Crystal  Space group  Functional  Total magnetic moment per atom [μ_B/atom]
FeAl5  I4/mcm, tetragonal  r²SCAN  0.00